CaMg$_3$Si$_4$O$_{12}$ (C2, monoclinic), electrons by r2SCAN with spin–orbit coupling => Seebeck coefficient α for a doping density of 1e+18/cm³ at 900 K -539 μV/K, Seebeck coefficient α for a doping density of 1e+19/cm³ at 900 K -343 μV/K, Seebeck coefficient α for a doping density of 1e+20/cm³ at 900 K -160 μV/K
BaLaMgSbO$_6$ (F-43m, cubic), electrons by HSE06 with spin–orbit coupling => Seebeck coefficient α for a doping density of 1e+18/cm³ at 900 K -657 μV/K, Seebeck coefficient α for a doping density of 1e+19/cm³ at 900 K -460 μV/K, Seebeck coefficient α for a doping density of 1e+20/cm³ at 900 K -265 μV/K, Seebeck coefficient α for a doping density of 1e+21/cm³ at 900 K -90 μV/K
CuZn$_2$AlTe$_4$ (I-42m, tetragonal), holes by HSE06 with spin–orbit coupling => Seebeck coefficient α for a doping density of 1e+18/cm³ at 900 K 616 μV/K, Seebeck coefficient α for a doping density of 1e+19/cm³ at 900 K 418 μV/K, Seebeck coefficient α for a doping density of 1e+20/cm³ at 900 K 230 μV/K, Seebeck coefficient α for a doping density of 1e+21/cm³ at 900 K 91 μV/K
β-K$_2$SO$_4$, holes by r2SCAN with spin–orbit coupling (remark: The holes are so heavy that they may hop rather than move in bands, which the calculation assumes) => Seebeck coefficient α for a doping density of 1e+18/cm³ at 900 K 883 μV/K, Seebeck coefficient α for a doping density of 1e+19/cm³ at 900 K 685 μV/K, Seebeck coefficient α for a doping density of 1e+20/cm³ at 900 K 486 μV/K, Seebeck coefficient α for a doping density of 1e+21/cm³ at 900 K 289 μV/K